Simulation summary

Task: estimate the r2SCAN + T-matrix and Boltzmann transport result for silicon incorporated on the nitrogen sublattice in cubic BN (1 × 10^20 defects per cm^3, each with charge +2 and 3 unpaired electrons, no phonon scattering by free carriers) (remark: this method missed its lab check on dopants that give free carriers; the defect's scattering is probably a little low; leaves out scattering by the defect's spin or reorientation).
Answer: average inverse relaxation time for phonon-defect scattering at 3 THz (force-constant change ΔK only) 0.11 ns⁻¹, average inverse relaxation time for phonon-defect scattering at 4 THz (force-constant change ΔK only) 0.35 ns⁻¹, average inverse relaxation time for phonon-defect scattering at 6 THz (force-constant change ΔK only) 1.9 ns⁻¹, average inverse relaxation time for phonon-defect scattering at 8 THz (force-constant change ΔK only) 6.6 ns⁻¹, average inverse relaxation time for phonon-defect scattering at 12 THz (force-constant change ΔK only) 140 ns⁻¹ and average inverse relaxation time for phonon-defect scattering at 16 THz (force-constant change ΔK only) 160 ns⁻¹

Task: estimate the DFT-PBEsol result for iron incorporated on the gallium sublattice in wurtzite GaN [P63mc] (charge state +1, 4 unpaired electrons) (remark: its small supercell probably lowers the symmetry; from a small supercell, whose images affect the defect strongly).
Answer: d(Fe–N) for the 3 closest N atoms 1.90 Å and Fe–N distance (4th nearest N atom) 1.92 Å

Task: estimate the RPBE//rev-vdW-DF2 result for splitting of chemisorbed SiH2Br into adsorbed SiH2 and a bromine adatom on Si-terminated MoSi2(112) with the tetragonal structure.
Answer: barrier height from the adsorbed reactant to the transition state 0.53 eV

Task: estimate the DFT-r2SCAN result for an O atom (bonded to 3 In and 1 Ga; 3.39 Å from the defect) at interstitial H (charge +1; as a hydroxyl; nearest metals Zn at 2.3 Å, In at 2.6 Å, In at 2.8 Å, Ga at 2.8 Å and Zn at 3.3 Å) in amorphous phase of In-Ga-Zn-O with 1:1:2 cation stoichiometry (remark: not checked against measurements; a learned potential made the glass; without the cell's charged background, about 0.2 eV higher per unit of positive charge; with the core hole its sign may differ).
Answer: initial-state chemical shift of the O 1s binding energy from its mean in the defect-free film 0.76 eV and ΔE_B(O 1s, initial state) with respect to the same site in the defect-free cell 0.04 eV

Task: estimate the rev-vdW-DF2 with HSE06 band edges result for interstitial B in alpha-Al2O3 [R-3c] (with the pure elements as reservoirs) (remark: a lower state may be missing; an unsure finite-size correction; not checked against measurements).
Answer: formation energy (E_F = E_g/2) 3.62 eV and q minimizing the formation energy E_f(q) at E_F = E_g/2 above the VBM 3 e

Task: estimate the ωB97M(2)//PBE0-D3(BJ) result for the gas-phase reaction InH3 → InH + H2 (remark: not checked against measurements).
Answer: one-step enthalpy of the transition state relative to the reactants at 298 K 232.1 kJ mol⁻¹

Q: What does DD-PBE0 on r2SCAN+rVV10 geometries give for the 4-formula-unit SrTiO3 perovskite supercell with 1 Hf substituted for Ti ((111) epilayer with -2% biaxial strain, sp. gr. P1) (remark: not checked against measurements; for one orientation of the dopants)?
A: The calculated bandgap is 3.70 eV.

Task: estimate the r2SCAN+rVV10 result for a surface Rh atom (bonded to H and 9 Rh; level with the adsorbate-free surface's top heavy atom; one of 2 alike) beside reacted HCOOH (split into CHO2 (on Rh) and H (on Rh)) on clean Rh(111) (adsorbate coverage of 1.01 per nm²) (remark: other products may be lower).
Answer: internuclear distance of the rhodium-hydrogen bond 1.86 Å, length of the shortest rhodium–rhodium bond 2.62 Å and upper end of the Rh–Rh bond-length range 2.77 Å